{"formula": "orthorhombic Ir5 Y6 Zn1", "sg": "No. 71", "xc": "DFT (r2SCAN)", "occupation n_4d per Y atom": 2.2, "yttrium 4d band centre (filled states only, Fermi level at zero) [eV]": -2.71, "occupation n_5d per Ir atom": 8.1, "iridium 5d band centre (filled states only, Fermi level at zero) [eV]": -2.53, "occupation n_3d per Zn atom": 9.9, "zinc 3d band centre (filled states only, Fermi level at zero) [eV]": -7.60}
{"formula": "tetragonal Cu4 P2 Sb1 Sr1", "sg": "No. 123", "xc": "DFT (r2SCAN)", "occupation n_3p per P atom": 4.4, "phosphorus 3p band centre (filled states only, Fermi level at zero) [eV]": -3.39}
{"formula": "rhombohedral Au1 Mg4 Pt1", "sg": "No. 166", "xc": "DFT (r2SCAN)", "occupation n_5d per Pt atom": 9.6, "platinum 5d band centre (filled states only, Fermi level at zero) [eV]": -3.34, "occupation n_5d per Au atom": 9.9, "gold 5d band centre (filled states only, Fermi level at zero) [eV]": -5.28}
{"formula": "tetragonal As1 La1 Rh3", "sg": "No. 107", "xc": "DFT (r2SCAN)", "occupation n_5d per La atom": 2.0, "lanthanum 5d band centre (filled states only, Fermi level at zero) [eV]": -2.58, "occupation n_4f per La atom": 0.2, "lanthanum 4f band centre (filled states only, Fermi level at zero) [eV]": -1.56, "occupation n_4d per Rh atom": 8.3, "rhodium 4d band centre (filled states only, Fermi level at zero) [eV]": -2.27}
{"formula": "TlTiO(PO4)", "sg": "Pna21", "xc": "DFT (r2SCAN)", "occupation n_3p per P atom": 1.0, "centre of gravity of the occupied P 3p states with respect to the top of the valence band [eV]": -5.49, "occupation n_2p per O atom": 4.9, "centre of gravity of the occupied O 2p states with respect to the top of the valence band [eV]": -2.95}
{"formula": "C9H16CuN2O7", "sg": "P-1", "xc": "r2SCAN+rVV10", "occupation n_2p per N atom": 3.8, "centre of gravity of the occupied N 2p states with respect to the top of the valence band [eV]": -5.42, "occupation n_1s per H atom": 0.5, "centre of gravity of the occupied H 1s states with respect to the top of the valence band [eV]": -6.39, "occupation n_3d per Cu atom": 9.3, "centre of gravity of the occupied Cu 3d states with respect to the top of the valence band [eV]": -1.96}
{"formula": "Pd2SnGe", "sg": "P21/m", "xc": "DFT (r2SCAN)", "occupation n_4s per Ge atom": 1.5, "germanium 4s band centre (filled states only, Fermi level at zero) [eV]": -8.79, "occupation n_4p per Ge atom": 2.6, "germanium 4p band centre (filled states only, Fermi level at zero) [eV]": -3.73}
{"formula": "triclinic C12H14Cl2O5S", "sg": "No. 2", "xc": "r2SCAN+rVV10", "occupation n_2p per C atom": 2.7, "centre of gravity of the occupied C 2p states with respect to the top of the valence band [eV]": -5.40, "occupation n_1s per H atom": 0.6, "centre of gravity of the occupied H 1s states with respect to the top of the valence band [eV]": -6.10, "occupation n_2p per O atom": 4.7, "centre of gravity of the occupied O 2p states with respect to the top of the valence band [eV]": -4.22}
{"formula": "orthorhombic In1 La2 Zn2", "sg": "No. 65", "xc": "DFT (r2SCAN)", "occupation n_5s per In atom": 1.3, "indium 5s band centre (filled states only, Fermi level at zero) [eV]": -5.30, "occupation n_5p per In atom": 2.3, "indium 5p band centre (filled states only, Fermi level at zero) [eV]": -1.44}
{"formula": "W5CrIr6", "sg": "Immm", "xc": "DFT (r2SCAN)", "occupation n_5d per W atom": 4.9, "tungsten 5d band centre (filled states only, Fermi level at zero) [eV]": -3.34, "occupation n_3d per Cr atom": 5.0, "chromium 3d band centre (filled states only, Fermi level at zero) [eV]": -2.16, "occupation n_5d per Ir atom": 7.8, "iridium 5d band centre (filled states only, Fermi level at zero) [eV]": -3.72}
{"formula": "Co3RhIr4", "sg": "Pmma", "xc": "DFT (r2SCAN)", "occupation n_3d per Co atom": 7.6, "cobalt 3d band centre (filled states only, Fermi level at zero) [eV]": -2.93, "occupation n_4d per Rh atom": 8.2, "rhodium 4d band centre (filled states only, Fermi level at zero) [eV]": -3.49, "occupation n_5d per Ir atom": 7.9, "iridium 5d band centre (filled states only, Fermi level at zero) [eV]": -3.61}
{"formula": "orthorhombic As1 Cu1 Mg1", "sg": "No. 62", "xc": "DFT (r2SCAN)", "occupation n_3d per Cu atom": 9.8, "centre of gravity of the occupied Cu 3d states with respect to the top of the valence band [eV]": -3.62, "occupation n_4s per As atom": 1.8, "centre of gravity of the occupied As 4s states with respect to the top of the valence band [eV]": -11.95, "occupation n_4p per As atom": 4.7, "centre of gravity of the occupied As 4p states with respect to the top of the valence band [eV]": -4.01}
{"formula": "Cs2ZnHfS4", "sg": "Fddd", "xc": "r2SCAN+rVV10", "occupation n_5p per Cs atom": 6.0, "centre of gravity of the occupied Cs 5p states with respect to the top of the valence band [eV]": -7.39, "occupation n_3d per Zn atom": 10, "centre of gravity of the occupied Zn 3d states with respect to the top of the valence band [eV]": -5.81, "occupation n_5d per Hf atom": 2.9, "occupation n_3p per S atom": 4.9}
{"formula": "Sr2NiScPO3", "sg": "P4/nmm", "xc": "DFT (r2SCAN)", "occupation n_3d per Ni atom": 8.9, "nickel 3d band centre (filled states only, Fermi level at zero) [eV]": -2.49, "occupation n_3d per Sc atom": 1.3, "scandium 3d band centre (filled states only, Fermi level at zero) [eV]": -4.51, "occupation n_3p per P atom": 4.1, "phosphorus 3p band centre (filled states only, Fermi level at zero) [eV]": -3.97}
{"formula": "Ti2Pt2In", "sg": "P4/mbm", "xc": "DFT (r2SCAN)", "occupation n_5p per In atom": 2.5, "indium 5p band centre (filled states only, Fermi level at zero) [eV]": -3.50}
{"formula": "monoclinic Ag2 Au1 C1 La6", "sg": "No. 14", "xc": "DFT (r2SCAN)", "occupation n_5d per Au atom": 9.5, "gold 5d band centre (filled states only, Fermi level at zero) [eV]": -5.21, "occupation n_2p per C atom": 3.1, "carbon 2p band centre (filled states only, Fermi level at zero) [eV]": -1.96}
{"formula": "orthorhombic La2 N3 W1", "sg": "No. 71", "xc": "DFT (r2SCAN)", "occupation n_2p per N atom": 4.0, "nitrogen 2p band centre (filled states only, Fermi level at zero) [eV]": -3.73}
{"formula": "tetragonal Ni1 P2 Rh1 Sr1", "sg": "No. 119", "xc": "DFT (r2SCAN)", "occupation n_3d per Ni atom": 8.9, "nickel 3d band centre (filled states only, Fermi level at zero) [eV]": -2.44, "occupation n_4d per Rh atom": 8.4, "rhodium 4d band centre (filled states only, Fermi level at zero) [eV]": -3.77, "occupation n_3p per P atom": 3.9, "phosphorus 3p band centre (filled states only, Fermi level at zero) [eV]": -4.32}
{"formula": "tetragonal F7 K3 Pt1", "sg": "No. 127", "xc": "DFT (r2SCAN)", "occupation n_3p per K atom": 6.0, "centre of gravity of the occupied K 3p states with respect to the top of the valence band [eV]": -10.72, "occupation n_5d per Pt atom": 7.4, "centre of gravity of the occupied Pt 5d states with respect to the top of the valence band [eV]": -3.24, "occupation n_2p per F atom": 5.6, "centre of gravity of the occupied F 2p states with respect to the top of the valence band [eV]": -2.89}
{"formula": "Sr2Pt8As", "sg": "Amm2", "xc": "DFT (r2SCAN)", "occupation n_5d per Pt atom": 9.0, "platinum 5d band centre (filled states only, Fermi level at zero) [eV]": -3.12, "occupation n_4s per As atom": 1.6, "arsenic 4s band centre (filled states only, Fermi level at zero) [eV]": -12.53, "occupation n_4p per As atom": 3.6, "arsenic 4p band centre (filled states only, Fermi level at zero) [eV]": -5.07}
{"formula": "tetragonal Ga10 La2 Ni1", "sg": "No. 139", "xc": "DFT (r2SCAN)", "occupation n_4s per Ga atom": 1.0, "gallium 4s band centre (filled states only, Fermi level at zero) [eV]": -7.01, "occupation n_4p per Ga atom": 2.1, "gallium 4p band centre (filled states only, Fermi level at zero) [eV]": -3.81}
{"formula": "orthorhombic In1 O3 Sc1", "sg": "No. 62", "xc": "DFT (r2SCAN)", "occupation n_2p per O atom": 5.0, "centre of gravity of the occupied O 2p states with respect to the top of the valence band [eV]": -1.93}
{"formula": "orthorhombic La1 Pd1 Sb3", "sg": "No. 57", "xc": "r2SCAN+rVV10", "occupation n_5d per La atom": 2.2, "lanthanum 5d band centre (filled states only, Fermi level at zero) [eV]": -2.69, "occupation n_4f per La atom": 0.2, "lanthanum 4f band centre (filled states only, Fermi level at zero) [eV]": -1.54, "occupation n_4d per Pd atom": 9.3, "palladium 4d band centre (filled states only, Fermi level at zero) [eV]": -3.79}
{"formula": "monoclinic Ca5 Cl16 Mg3", "sg": "No. 8", "xc": "r2SCAN+rVV10", "occupation n_3p per Cl atom": 5.8, "centre of gravity of the occupied Cl 3p states with respect to the top of the valence band [eV]": -1.13}